DFT results

triclinic BaB₃₈N₃₈ (space group P1̄, no. 2), (111) surface plane by r2SCAN+rVV10 (remark: perhaps lowered by a distortion) -> surface formation energy 1.84 J/m²
tetragonal InAu₃Pt₄ (space group P4/mmm, no. 123), (112) surface plane by r2SCAN -> work function φ 5.24 eV
orthorhombic InNaGeO₄ (space group Pnma, no. 62) by derived from HSE06, and from the study of self-trapping (r2SCAN, with the carrier's self-interaction removed) -> computed bandgap minus the depth of the self-trapped hole (STH) level 2.25 eV
Li7AlNb2O10 (space group P2/c) by r2SCAN -> density 3.84 g/cc, decomposition energy ΔE_d (compound minus competing phases) 41 meV atom⁻¹, crystal binding energy relative to isolated atoms 5.45 eV atom⁻¹
hexagonal Ta₈CsSi₈N₂₀ (space group P6̄m2, no. 187) by r2SCAN (remark: the magnetic order is undecided) -> magnetic moment 0.05 Bohr magnetons per atom
NbAl2 (space group Cmmm) by r2SCAN -> shear modulus μ 88 GPa, modulus of elasticity in tension 217 GPa
rhombohedral Cu₂IrLa₄Si₃HBr (space group R3m, no. 160) by r2SCAN -> volume 21.6 A^3/atom
triclinic Ti₇Mg₃LiSiO₁₆ (space group P1, no. 1) by HSE06 -> magnetic moment 0.00 Bohr magnetons per atom
OsTaO6 (space group Fm-3m) by r2SCAN -> volume 13.8 A^3/atom
monoclinic InCd₅Mg₁₂Se₆S₁₂ (space group Cm, no. 8) by HSEsol -> computed E_g^SOC 1.03 eV, density 3.47 g/cc, decomposition energy ΔE_d (compound minus competing phases) 89 meV atom⁻¹
Ba2Sb2O7 (space group Imma) by r2SCAN -> density 6.42 g/cc, decomposition energy ΔE_d (compound minus competing phases) 19 meV atom⁻¹, crystal binding energy relative to isolated atoms 4.88 eV atom⁻¹
Y2O2(SO4) (space group C2/c) by HSE06 -> computed E_gap 7.00 eV